{"formula": "Ho2RuB6", "sg": "Pbam, #55", "case": "neutral vacancy on the B sublattice (V_B), 4h site at (0.11, 0.97, 0.5), B-rich conditions", "xc": "r2SCAN meta-GGA", "unrelaxed formation energy E_f [eV]": 3.54, "change in total magnetic moment excluding 4f moments [μ_B]": 0.0}
{"formula": "alpha-NdB3O6", "case": "Be at the B position (Be_B), crystallographic site 4e, x/a = 0, y/b = 0.78, z/c = 0.25", "xc": "r2SCAN with HSE06 band edges", "remark": "further charges may be stable", "zero-phonon transition energy for electron capture by the q = 0 defect [eV]": 6.06, "relaxation energy for electron capture in charge state 0 [eV]": 1.18, "average phonon energy ⟨ħω⟩ for electron trapping at a defect of charge 0 [meV]": 104, "S (Huang–Rhys, lower bound) for e⁻ capture at q = 0": 11.4, "configuration-coordinate crossing-point barrier for electron capture by the 0 charge state [eV]": 5.04, "emission maximum assuming radiative electron capture by a center of charge 0 [eV]": 4.88}
{"formula": "Fe0.5In0.5PO4", "sg": "Cmcm, #63", "case": "chemically disordered alloy", "xc": "HSE06 hybrid DFT", "computed E_g [eV]": 3.4}
{"formula": "In3GaO6", "sg": "Ia-3, #206", "case": "vacancy on the Ga sublattice (V_Ga), in the growth limit that most favours this defect", "xc": "r2SCAN with HSE06 band edges", "remark": "further charges may be stable", "midgap formation energy [eV]": 6.08}
{"formula": "NiInGaF6", "sg": "P312, #149", "case": "(0001)-oriented surface, terminated by a half layer of In over 3 F", "xc": "r2SCAN+U", "magnetic moment within the atomic spheres of the uppermost Ni atoms [μ_B]": 1.75}
{"formula": "Cu2ZnSiSeS3", "sg": "Pmn21", "case": "random alloy", "xc": "r2SCAN meta-GGA", "formation energy [eV/atom]": -0.6}
{"formula": "LiBeP", "sg": "P4/nmm, #129", "case": "Mg at the Li position (Mg_Li)", "xc": "r2SCAN with HSE06 band edges", "(+1/0) thermodynamic transition level above the valence band edge [eV]": 1.75, "(+1/0) thermodynamic transition level below the conduction band edge [eV]": 0.02}
{"formula": "Ba2YTaO6", "sg": "Fm-3m, #225", "case": "Ti at the Ta position (Ti_Ta)", "xc": "HSE06 hybrid DFT", "remark": "The perfect crystal gains by a distortion that a defect or a carrier set off in another calculation, so it is probably unstable at 0 K, and these numbers are for the undistorted form", "(+1/-1) thermodynamic transition level above the valence band edge [eV]": 0.98, "(+1/-1) thermodynamic transition level below the conduction band edge [eV]": 3.99, "(-1/-2) thermodynamic transition level above the valence band edge [eV]": 4.68, "(-1/-2) thermodynamic transition level below the conduction band edge [eV]": 0.28}
{"formula": "celestine (SrSO4)", "sg": "Pnma, #62", "case": "O interstitial (O_i)", "xc": "r2SCAN with HSE06 band edges", "number of unpaired electrons (q = +2)": 0.00, "number of unpaired electrons (q = +1)": 1, "number of unpaired electrons (q = 0)": 0.00, "number of unpaired electrons (q = -2)": 0.00}
{"formula": "BaUTiO6", "sg": "P21/c, #14", "case": "(100)-oriented surface, terminated by Ba over O", "xc": "r2SCAN meta-GGA", "out-of-plane displacement of outer barium atoms (positive away from the slab centre) [Å]": -0.37}
{"formula": "MgCd4S5", "sg": "I-4, #82", "case": "Cd antisite on the Mg site (Cd_Mg), in the growth limit that most favours this defect", "xc": "r2SCAN+rVV10 with HSE06 band edges", "formation energy (charge +2, Fermi level at VBM) [eV]": 0.50, "formation energy (charge 0, Fermi level at VBM) [eV]": -0.05}
{"formula": "CdO", "sg": "Fm-3m", "case": "interstitial Li", "xc": "r2SCAN with HSE06 band edges", "(+1/0) thermodynamic transition level above the valence band edge [eV]": 0.89, "(+1/0) thermodynamic transition level below the conduction band edge [eV]": 0.01}
{"formula": "NiAs-type MgTe", "case": "interstitial Li atom (Li_i), in the growth limit that most favours this defect", "xc": "r2SCAN+rVV10 with HSE06 band edges", "formation energy (charge +1, Fermi level at VBM) [eV]": -0.67, "formation energy (charge 0, Fermi level at VBM) [eV]": 0.82}
{"formula": "InGa7O12", "sg": "P-1, #2", "case": "(01-1)-oriented surface, terminated by 4 Ga over O", "xc": "r2SCAN meta-GGA", "surface energy per unit area [J/m²]": 1.1}
{"formula": "thortveitite-type Mn2As2O7", "case": "(110)-oriented surface, terminated by 2 O over Mn", "xc": "r2SCAN+U", "mean in-plane tensile surface stress [N/m]": 1.9}
{"formula": "Rb2VO(P2O7)", "sg": "P212121, #19", "case": "(110)-oriented surface, terminated by O over RbO", "xc": "r2SCAN+U", "out-of-plane displacement of outer oxygen atoms (positive away from the slab centre) [Å]": -0.42}
{"formula": "Ca6HfO8", "sg": "Fm-3m, #225", "case": "Al at the Hf position (Al_Hf)", "xc": "r2SCAN with HSE06 band edges", "number of unpaired electrons (q = +1)": 0.00, "number of unpaired electrons (q = 0)": 1, "number of unpaired electrons (q = -1)": 0.00}
{"formula": "w-AlN", "case": "O–Mg defect pair (O_N–Mg_Al)", "xc": "r2SCAN meta-GGA", "remark": "at or just beyond a band edge in HSE06", "(0/-2) thermodynamic transition level above the valence band edge [eV]": 5.32}
{"formula": "ScWN3", "sg": "P21/m, #11", "case": "vacancy on the W sublattice (V_W), at the chemical potentials of the host's decomposition phases", "xc": "r2SCAN with HSE06 band edges", "remark": "further charges may be stable", "formation energy (charge +2, Fermi level at VBM) [eV]": 1.03, "formation energy (charge +1, Fermi level at VBM) [eV]": 2.61, "formation energy (charge 0, Fermi level at VBM) [eV]": 3.58, "formation energy (charge -1, Fermi level at VBM) [eV]": 5.65, "formation energy (charge -2, Fermi level at VBM) [eV]": 8.65}
{"formula": "CaBi2HfO6", "sg": "R3, #146", "case": "Bi antisite on the Ca site (Bi_Ca), in the growth limit that most favours this defect", "xc": "r2SCAN with HSE06 band edges", "remark": "further charges may be stable", "formation energy (charge +1, Fermi level at VBM) [eV]": -1.97}
{"formula": "BiSnSbO6", "sg": "P-31c, #163", "case": "Mn at the Sn position (Mn_Sn)", "xc": "r2SCAN with HSE06 band edges", "remark": "further charges may be stable", "(0/-1) thermodynamic transition level above the valence band edge [eV]": 2.10, "(0/-1) thermodynamic transition level below the conduction band edge [eV]": 1.34, "(-1/-2) thermodynamic transition level above the valence band edge [eV]": 2.67, "(-1/-2) thermodynamic transition level below the conduction band edge [eV]": 0.77}
{"formula": "CaMgP2O7", "sg": "P-1, #2", "case": "Cl at the O position (Cl_O), most favourable growth environment for this defect, position 2i, (x, y, z) = (0.37, 0.1, 0.66)", "xc": "r2SCAN with HSE06 band edges", "midgap formation energy [eV]": 1.80}
{"formula": "Sr2Pd2Al", "sg": "Fdd2", "case": "(100) surface, ending in half a plane of Al over Sr", "xc": "r2SCAN meta-GGA", "average surface energy [J/m²]": 0.84, "average isotropic surface stress (positive = tensile) [N/m]": 0.9}
{"formula": "Ag2MgSiS4", "sg": "I-4, #82", "case": "Ni at the Mg position (Ni_Mg)", "xc": "r2SCAN with HSE06 band edges", "remark": "further charges may be stable", "(+1/0) thermodynamic transition level above the valence band edge [eV]": 0.47, "(+1/0) thermodynamic transition level below the conduction band edge [eV]": 2.46, "(0/-1) thermodynamic transition level above the valence band edge [eV]": 2.01, "(0/-1) thermodynamic transition level below the conduction band edge [eV]": 0.92}